Crystal & System & Functional & Length of the new H-N bond in the product [Å] \\
\hline
pristine (100) surface of TiN & reaction CF3COOH → O2CCF3* + H* (with the H going to the surface's N), 1.16 nm² surface unit cell & r2SCAN+rVV10 & 1.02 \\